Computed values

When hexagonal MoS2(0001) covered by cubic Laves phase YNi2(111) is calculated with r2SCAN+rVV10, the interface dipole is -1.31 eV.
When a PdS2/GaSe heterobilayer is calculated with r2SCAN+rVV10, the interface dipole is 0.057 eV.
We ran r2SCAN+rVV10 on an In2Se3-tet/SiH heterobilayer and found that its interface dipole is 0.022 eV.
When SiO2(101) [I-42d] covered by fcc Pt(111) is calculated with r2SCAN+rVV10, the interface dipole is -0.28 eV.
When trigonal CaMg2N2(0001) covered by orthorhombic Zn2SnO4(101) [spinel (111)] is calculated with r2SCAN+rVV10, the interface dipole is 0.88 eV.
We ran r2SCAN+rVV10 on Bi2Se3 on SnSe2 and found that its interface dipole is 0.006 eV.
We ran r2SCAN+rVV10 on cubic AlP(100) covered by kesterite Cu2ZnGeTe4(001) and found that its interface dipole is 0.00 eV.
We ran r2SCAN+rVV10 on rhombohedral Sb2TeSe2(0001) covered by orthorhombic Ir2Si(001) and found that its interface dipole is 0.55 eV.
When Pnma Sr2Si(100) on C2/c ZnSiO3(100) is calculated with r2SCAN+rVV10, the interface dipole is -0.81 eV.
We ran r2SCAN+rVV10 on monoclinic La2Si2O7(011) covered by rhombohedral BaTiO3(11-20) and found that its interface dipole is 1.65 eV.
We ran r2SCAN+rVV10 on monoclinic ScTaO4(110) covered by rhombohedral LaSb5O12(10-14) and found that its interface dipole is 1.08 eV.
We ran r2SCAN+rVV10 on tetragonal La2Pd2O5(110) covered by TiO2(101) [P4_2/mnm] and found that its interface dipole is 1.63 eV.
When an antimonene/BiOBr heterobilayer is calculated with r2SCAN+rVV10 (remark: unreliable, as it has next to no gap), the interface dipole is 0.033 eV.
When cubic SrCl2(110) covered by tetragonal TeO2(110) is calculated with r2SCAN+rVV10, the interface dipole is -0.86 eV.
We ran r2SCAN+rVV10 on cubic Cu3VS4(100) covered by C49 ZrSi2(010) and found that its interface dipole is -1.09 eV.
When MoSeS on Bi2Se3 is calculated with r2SCAN+rVV10, the interface dipole is 0.008 eV.
We ran r2SCAN+rVV10 on R-3m Ge4As2Te7(0001) on Fm-3m ZrO2(111) and found that its interface dipole is -0.16 eV.
We ran r2SCAN+rVV10 on hexagonal Sc2O2S(0001) covered by cubic C(100) and found that its interface dipole is 2.30 eV.
When PbBi2Te4 on HfS3 is calculated with r2SCAN+rVV10, the interface dipole is 0.031 eV.
We ran r2SCAN+rVV10 on P4/nmm ZrSiS(001) on P3221 SiO2(01-11) and found that its interface dipole is 0.29 eV.
We ran r2SCAN+rVV10 on tetragonal AlInAs2(001) [zincblende (100)] covered by chalcopyrite MgGeP2(001) and found that its interface dipole is -0.43 eV.
When hexagonal Al5C3N(0001) covered by cubic InSb(111)A is calculated with r2SCAN+rVV10, the interface dipole is 0.78 eV.
When β-In2S3(001) covered by tetragonal NbP(001) is calculated with r2SCAN+rVV10, the interface dipole is -0.32 eV.
When a GaSe/PdSe2 heterobilayer is calculated with r2SCAN+rVV10, the interface dipole is -0.112 eV.